SiHF* → SiF* + H* on the Si-terminated NiSi<sub>2</sub>(111) surface was studied in harmonic transition-state theory on r²SCAN+rVV10//rev-vdW-DF2 (remark: the same calculation in rev-vdW-DF2 missed its lab check on barriers), where its log10 k<sub>f</sub>(200 °C) in s⁻¹ equals 9.6, its log10 k<sub>f</sub>(300 °C) in s⁻¹ equals 10.2, its log10 k<sub>f</sub>(400 °C) in s⁻¹ equals 10.7 and its log10 of the site-normalized backward rate constant in s⁻¹ at unit coverages, 300 °C equals 10.0.
Within harmonic transition-state theory on r²SCAN+rVV10//rev-vdW-DF2, the reaction Rh(acac)3* → Rh(CH3C(O)CHC(CH2)O)(acac)2* + H* on Rh(111) precovered with 0.6 acac per nm² (1.57 nm² cell, acac: acetylacetonate) (remark: the same calculation in rev-vdW-DF2 missed its lab check on clean surfaces' barriers; the slab's lower magnetic state isn't used; may be too fast, as any rise to the separated fragments isn't counted) is found to have a log10 k<sub>f</sub>(200 °C) in s⁻¹ of 10.8, a log10 k<sub>f</sub>(300 °C) in s⁻¹ of 11.2 and a log10 k<sub>f</sub>(400 °C) in s⁻¹ of 11.4.
SiH<sub>2</sub>I<sub>2</sub>(ad) → SiH<sub>2</sub>I(ad) + I(ad) on Ni/Si-terminated NiSi(111) precovered with 2.6 × 10¹⁴ Si atoms/cm² (slab area 1.16 × 10⁻¹⁴ cm² per cell) was studied in harmonic transition-state theory on rev-vdW-DF2 (remark: this method missed its lab check on clean surfaces' barriers), where its log10 k<sub>f</sub>(200 °C) in s⁻¹ equals 7.9, its log10 k<sub>f</sub>(300 °C) in s⁻¹ equals 8.7, its log10 k<sub>f</sub>(400 °C) in s⁻¹ equals 9.2, its log10 of the site-normalized backward rate constant in s⁻¹ at unit coverages, 300 °C equals 0.8 and its log10 of the fraction of gas-phase collisions with the surface that lead to reaction at 300 °C equals -3.1.
Within harmonic transition-state theory on r²SCAN+rVV10//rev-vdW-DF2, splitting of chemisorbed Ir(C<sub>2</sub>H<sub>4</sub>) into a iridium adatom and adsorbed C<sub>2</sub>H<sub>4</sub> on Ir(111) (remark: the same calculation in rev-vdW-DF2 missed its lab check on barriers) is found to have a log10 k<sub>f</sub>(200 °C) in s⁻¹ of 0.4, a log10 k<sub>f</sub>(300 °C) in s⁻¹ of 2.4, a log10 k<sub>f</sub>(400 °C) in s⁻¹ of 3.8 and a log10 of the site-normalized backward rate constant in s⁻¹ at unit coverages, 300 °C of 9.7.
Within harmonic transition-state theory on r²SCAN+rVV10//rev-vdW-DF2, the elementary step SiCl<sub>3</sub>CH<sub>2</sub>CHCH<sub>2</sub>* → CH<sub>2</sub>CHCH<sub>2</sub>* + SiCl<sub>3</sub>* on Ni-terminated δ-phase Ni<sub>2</sub>Si(100) (b < a < c setting) (remark: the same calculation in rev-vdW-DF2 missed its lab check on barriers) is found to have a log10 k<sub>f</sub>(200 °C) in s⁻¹ of -4.2, a log10 k<sub>f</sub>(300 °C) in s⁻¹ of -1.1, a log10 k<sub>f</sub>(400 °C) in s⁻¹ of 1.1, a log10 of the site-normalized backward rate constant in s⁻¹ at unit coverages, 300 °C of -8.3 and a log10 of the fraction of gas-phase collisions with the surface that lead to reaction at 300 °C of -2.8.
the reaction CH3C(CH3)CH3* → CH3C(CH2)CH3* + H* on Si-terminated tetragonal WSi2(112) was studied in harmonic transition-state theory on optB88-vdW//rev-vdW-DF2 (remark: the same calculation in rev-vdW-DF2 missed its lab check on barriers), where its log10 k<sub>f</sub>(200 °C) in s⁻¹ equals -6.1, its log10 k<sub>f</sub>(300 °C) in s⁻¹ equals -2.9, its log10 k<sub>f</sub>(400 °C) in s⁻¹ equals -0.6 and its log10 of the site-normalized backward rate constant in s⁻¹ at unit coverages, 300 °C equals -0.6.
*SiBr<sub>2</sub>I<sub>2</sub> → *SiBrI<sub>2</sub> + *Br on t-MoSi<sub>2</sub>(112) (tetragonal phase, Si-terminated) was studied in harmonic transition-state theory on optB88-vdW//rev-vdW-DF2 (remark: the same calculation in rev-vdW-DF2 missed its lab check on barriers; an adsorbate has partly split; the barrier may be far too high, as the path may not begin at the reactant's lowest pose; the saddle is mainly another motion than the bond's breaking), where its log10 k<sub>f</sub>(200 °C) in s⁻¹ equals -2.1, its log10 k<sub>f</sub>(300 °C) in s⁻¹ equals 0.4 and its log10 k<sub>f</sub>(400 °C) in s⁻¹ equals 2.2.
the reaction CHCHC* → CCHC* + H* on Al-terminated Al3Ta(110) was studied in harmonic transition-state theory on RPBE//rev-vdW-DF2 (remark: a much lower path may exist), where its log10 k<sub>f</sub>(200 °C) in s⁻¹ equals -2.0, its log10 k<sub>f</sub>(300 °C) in s⁻¹ equals 0.7, its log10 k<sub>f</sub>(400 °C) in s⁻¹ equals 2.5 and its log10 of the site-normalized backward rate constant in s⁻¹ at unit coverages, 300 °C equals 6.6.
Within harmonic transition-state theory on r²SCAN+rVV10//rev-vdW-DF2, the reaction CH<sub>2</sub>CH* → C<sub>2</sub>H<sub>2</sub>* + H* on Ru/Si-terminated CsCl-type RuSi(110) (remark: the same calculation in rev-vdW-DF2 missed its lab check on barriers) is found to have a log10 k<sub>f</sub>(200 °C) in s⁻¹ of 4.1, a log10 k<sub>f</sub>(300 °C) in s⁻¹ of 5.7, a log10 k<sub>f</sub>(400 °C) in s⁻¹ of 6.8 and a log10 of the site-normalized backward rate constant in s⁻¹ at unit coverages, 300 °C of 9.1.
Within harmonic transition-state theory on RPBE//rev-vdW-DF2, the conversion of adsorbed CoCl<sub>2</sub> and adsorbed SiCl<sub>3</sub> into adsorbed CoCl and adsorbed SiCl<sub>4</sub> on Co/Si-terminated CoSi(100) is found to have a log10 of the forward rate constant in s⁻¹ at 200 °C, per site at unit coverages of -1.0, a log10 of the forward rate constant in s⁻¹ at 300 °C, per site at unit coverages of 1.4 and a log10 of the forward rate constant in s⁻¹ at 400 °C, per site at unit coverages of 3.1.
Within harmonic transition-state theory on RPBE//rev-vdW-DF2, the reaction Ru(chd)* + O* → Ru* + cyclo[CH(O)CH2CH2CHCHCH]* on Ru(10-15) (chd: 1,3-cyclohexadiene) (remark: the barrier may be too low, as DFT didn't follow the whole path; the barrier may be far too high, as the path may not begin at the reactant's lowest pose; only an estimate, as no saddle converged) is found to have a log10 of the forward rate constant in s⁻¹ at 200 °C, per site at unit coverages of -4.6, a log10 of the forward rate constant in s⁻¹ at 300 °C, per site at unit coverages of -1.5, a log10 of the forward rate constant in s⁻¹ at 400 °C, per site at unit coverages of 0.6 and a log10 of the site-normalized backward rate constant in s⁻¹ at unit coverages, 300 °C of 13.1.
Within harmonic transition-state theory on optB88-vdW//rev-vdW-DF2, the reaction Rh(C2H5)F2* → RhF2* + C2H5* on Al/Rh-terminated RhAl(110) (remark: the same calculation in rev-vdW-DF2 missed its lab check on barriers) is found to have a log10 k<sub>f</sub>(200 °C) in s⁻¹ of 0.3, a log10 k<sub>f</sub>(300 °C) in s⁻¹ of 2.4, a log10 k<sub>f</sub>(400 °C) in s⁻¹ of 3.8 and a log10 of the site-normalized backward rate constant in s⁻¹ at unit coverages, 300 °C of 5.8.
Within harmonic transition-state theory on r²SCAN+rVV10//rev-vdW-DF2, the H<sub>2</sub>O* + I* → HI* + OH* step on the (111) surface of Cu (remark: the same calculation in rev-vdW-DF2 missed its lab check on barriers) is found to have a log10 of the forward rate constant in s⁻¹ at 200 °C, per site at unit coverages of -4.7, a log10 of the forward rate constant in s⁻¹ at 300 °C, per site at unit coverages of -1.8, a log10 of the forward rate constant in s⁻¹ at 400 °C, per site at unit coverages of 0.3 and a log10 of the site-normalized backward rate constant in s⁻¹ at unit coverages, 300 °C of 12.1.
*SiCl<sub>3</sub>CH<sub>3</sub> → *SiCl<sub>2</sub>CH<sub>3</sub> + *Cl over Mo(110) was studied in harmonic transition-state theory on r²SCAN+rVV10//rev-vdW-DF2 (remark: the same calculation in rev-vdW-DF2 missed its lab check on barriers; the saddle is mainly another motion than the bond's breaking), where its log10 k<sub>f</sub>(200 °C) in s⁻¹ equals 10.1, its log10 k<sub>f</sub>(300 °C) in s⁻¹ equals 10.4, its log10 k<sub>f</sub>(400 °C) in s⁻¹ equals 10.7, its log10 of the site-normalized backward rate constant in s⁻¹ at unit coverages, 300 °C equals -12.8 and its log10 of the fraction of gas-phase collisions with the surface that lead to reaction at 300 °C equals -0.1.
Co(CH<sub>3</sub>N(CH<sub>3</sub>)CH<sub>2</sub>CHN(CH<sub>3</sub>)CH<sub>3</sub>)Cl<sub>2</sub>(ad) → CoCl<sub>2</sub>(ad) + CH<sub>3</sub>N(CH<sub>3</sub>)CH<sub>2</sub>CHN(CH<sub>3</sub>)CH<sub>3</sub>(ad) on CoAl(110) (Al/Co termination) was studied in harmonic transition-state theory on rev-vdW-DF2 (remark: this method missed its lab check on barriers; the barrier may be far too high, as the path may not begin at the reactant's lowest pose), where its log10 k<sub>f</sub>(200 °C) in s⁻¹ equals 3.5, its log10 k<sub>f</sub>(300 °C) in s⁻¹ equals 5.0, its log10 k<sub>f</sub>(400 °C) in s⁻¹ equals 6.1 and its log10 of the site-normalized backward rate constant in s⁻¹ at unit coverages, 300 °C equals 3.2.
the reaction Al(N(CH3)2)(Cp)* → Al(Cp)* + N(CH3)2* on Al-terminated γ-TiAl(110) was studied in harmonic transition-state theory on optB88-vdW//rev-vdW-DF2 (remark: the same calculation in rev-vdW-DF2 missed its lab check on barriers), where its log10 k<sub>f</sub>(200 °C) in s⁻¹ equals 3.8, its log10 k<sub>f</sub>(300 °C) in s⁻¹ equals 5.5, its log10 k<sub>f</sub>(400 °C) in s⁻¹ equals 6.7 and its log10 of the site-normalized backward rate constant in s⁻¹ at unit coverages, 300 °C equals 7.9.